Formula, Symmetry, Method, Remark, Result
HgTmFrSe3, Cmcm, r2SCAN+rVV10, -, nearest neighbours (Hg–Se) 2.58 Å; nearest neighbours (Tm–Se) 2.86 Å; nearest neighbours (Fr–Se) 3.68 Å
Al5Zn2Ag4, C2/m, r2SCAN meta-GGA, -, interband ε2 (0.5 eV) 58; interband ε2 (0.75 eV) 54; interband ε2 (1 eV) 47; interband ε2 (1.25 eV) 44; interband ε2 (1.5 eV) 44; interband ε2 (2 eV) 36
ordered Cr2In0.5Al0.5C, P-6m2, r2SCAN meta-GGA, -, magnetisation 0.056 T; spin polarisation at Fermi level 30 %
Al3Ga4Ag2, P-1, r2SCAN meta-GGA, -, "electrons per atom (filled shells, Ag 4d) 9.7; band centre from the Fermi level (filled shells, Ag 4d) -5.72 eV; electrons per atom (filled shells, Ga 4s) 1.2; band centre from the Fermi level (filled shells, Ga 4s) -6.08 eV; electrons per atom (filled shells, Ga 4p) 2.1; band centre from the Fermi level (filled shells, Ga 4p) -4.12 eV"
Sn5Te4S, R3m, r2SCAN+rVV10, -, density 6.27 g/cm³
AlRuHfSc, P4mm, r2SCAN meta-GGA, -, quadrupole coupling size (Hf) 434 MHz; highest NQR line (Hf) 93.1 MHz; field gradient Vzz (Ru) 0.76 ×10²¹ V/m²; field gradient's asymmetry (Ru) 0.00; quadrupole coupling size (Ru) 8.45 MHz; highest NQR line (Ru) 2.54 MHz
Cd2SrK2S4, C2/m, r2SCAN+rVV10, -, volume 26.9 Å³/atom
La6SiSb2Se3, C2/m, r2SCAN+rVV10, -, states at Fermi level with spin-orbit coupling 0.35 per eV per atom
COS, R3m, r2SCAN+rVV10, -, distance to the next valence band 0.34 eV
Ir5Ni, Cmmm, r2SCAN meta-GGA, -, "electrons per atom (filled shells, Ni 3d) 8.7; band centre from the Fermi level (filled shells, Ni 3d) -2.26 eV; electrons per atom (filled shells, Ir 5d) 7.9; band centre from the Fermi level (filled shells, Ir 5d) -3.89 eV"
Pd6La2GeB, R-3m, r2SCAN meta-GGA, -, bulk modulus 123 GPa
K3B12H12I, R-3m, r2SCAN meta-GGA, -, elastic constant (C11) 27.9 GPa; elastic constant (C12) 11.7 GPa; elastic constant (C13) 10.8 GPa; elastic constant (C33) 24.9 GPa; elastic constant (C44) 13.8 GPa; elastic constant (C14) 3.0 GPa
Ag3Tb2CsSe5, Cmcm, r2SCAN+rVV10, -, mean Bader charge (Cs) 0.79 e; mean Bader charge (Ag) 0.25 e; mean Bader charge (Tb) 1.87 e; mean Bader charge (Se) -1.06 e
Bi4YLa3, Cmmm, r2SCAN+rVV10, -, reflectance (450 nm) 40 %; reflectance (550 nm) 39 %; reflectance (633 nm) 38 %; reflectance (650 nm) 38 %
Zn4Pt2La, P42/mnm, r2SCAN meta-GGA, "metallic, and in good metals electrons carry most of the heat", bulk over shear modulus 4.14; longitudinal sound speed 3.74 km/s; transverse sound speed 1.60 km/s; mean sound speed 1.81 km/s; Debye temperature 207 K; minimum lattice thermal conductivity 0.57 W/(m K)
C15H10N2O, P-1, r2SCAN+rVV10, -, mean Bader basin volume (C) 10.1 Å³; mean Bader basin volume (H) 6.5 Å³; mean Bader basin volume (O) 14.1 Å³; mean Bader basin volume (N) 22.6 Å³